Calculated properties

When the vacancy-H pair (V_O–H_i) in hexagonal La2O3 (charge -2, spin 3/2, on the O site with 4 La at a mean 2.39 Å, about C3v symmetry, nucleus: La with 7 O at 2.35 to 2.86 Å and 1 H at 2.44 Å, 6.07 Å from the atom with the most spin) is calculated with HSE (remark: hardly checked against measurements for such a metal; the ground state is unsure; the orbital term is left out, and may be large; the isotropic part lacks core polarization), the principal ¹³⁹La hyperfine value (smallest in size) is 11.8 MHz, the principal ¹³⁹La hyperfine value (middle in size) is 11.8 MHz and the principal ¹³⁹La hyperfine value (largest in size) is 17.8 MHz.